As$_{3}$Sr$_{4}$ (space group Pbam) was studied in r²SCAN + SOC, where its valence-band spin-splitting energy equals 0.00 meV, its valence-band spin-splitting constant equals 0.00 eV Å, its conduction-electron spin splitting equals 0.00 meV and its spin-splitting coefficient α$_{CB}$ equals 0.00 eV Å.
Within r²SCAN + SOC, ClH$_{2}$LaSe$_{2}$ (space group P2$_{1}$/m) is found to have a valence-band spin-splitting energy of 0.00 meV, a valence-band spin-splitting constant of 0.00 eV Å, a conduction-electron spin splitting of 0.00 meV and a spin-splitting coefficient α$_{CB}$ of 0.00 eV Å.
Br$_{8}$CaRb$_{6}$ (space group R$\bar{3}$) was studied in r²SCAN + SOC, where its valence-band spin-splitting energy equals 0.00 meV, its valence-band spin-splitting constant equals 0.00 eV Å, its conduction-electron spin splitting equals 0.00 meV and its spin-splitting coefficient α$_{CB}$ equals 0.00 eV Å.
Within r²SCAN + SOC, Mg3TiO2(BO3)2 (space group Pmc21) is found to have a valence-band spin-splitting energy of 0.00 meV and a conduction-electron spin splitting of 0.00 meV.
Within r²SCAN + SOC, C$_{3}$H$_{11}$AlOSi (space group C2/c) is found to have a valence-band spin-splitting energy of 0.00 meV, a valence-band spin-splitting constant of 0.00 eV Å, a conduction-electron spin splitting of 0.00 meV and a spin-splitting coefficient α$_{CB}$ of 0.00 eV Å.
As$_{2}$BaO$_{8}$Sr$_{2}$ (space group R$\bar{3}$m) was studied in r²SCAN + SOC, where its valence-band spin-splitting energy equals 0.00 meV, its valence-band spin-splitting constant equals 0.00 eV Å, its conduction-electron spin splitting equals 0.00 meV and its spin-splitting coefficient α$_{CB}$ equals 0.00 eV Å.
O$_{6}$Sr$_{2}$TiZr (space group I4/m) was studied in r²SCAN + SOC, where its valence-band spin-splitting energy equals 0.00 meV, its valence-band spin-splitting constant equals 0.00 eV Å, its conduction-electron spin splitting equals 0.00 meV and its spin-splitting coefficient α$_{CB}$ equals 0.00 eV Å.
Within r²SCAN + SOC, Br$_{6}$HgNa$_{2}$Zn (space group R32) is found to have a valence-band spin-splitting energy of 15 meV, a valence-band spin-splitting constant of 0.07 eV Å and a conduction-electron spin splitting of 0.00 meV.
Within r²SCAN + SOC, MgZrSe3 (space group P21/m) is found to have a valence-band spin-splitting energy of 0.00 meV, a valence-band spin-splitting constant of 0.00 eV Å, a conduction-electron spin splitting of 0.00 meV and a spin-splitting coefficient α$_{CB}$ of 0.00 eV Å.
Within r²SCAN + SOC, BaMoO$_{4}$ (barium molybdate(VI)) (space group Pnma) is found to have a valence-band spin-splitting energy of 0.00 meV, a valence-band spin-splitting constant of 0.00 eV Å, a conduction-electron spin splitting of 0.00 meV and a spin-splitting coefficient α$_{CB}$ of 0.00 eV Å.
Within r²SCAN + SOC, Br$_{6}$Fr$_{2}$RbSc (space group Fm$\bar{3}$m) is found to have a valence-band spin-splitting energy of 0.00 meV, a valence-band spin-splitting constant of 0.00 eV Å, a conduction-electron spin splitting of 0.00 meV and a spin-splitting coefficient α$_{CB}$ of 0.00 eV Å.
Within r²SCAN + SOC, BaHg(SeO3)2 (space group R-3) is found to have a valence-band spin-splitting energy of 0.00 meV, a valence-band spin-splitting constant of 0.00 eV Å, a conduction-electron spin splitting of 0.00 meV and a spin-splitting coefficient α$_{CB}$ of 0.00 eV Å.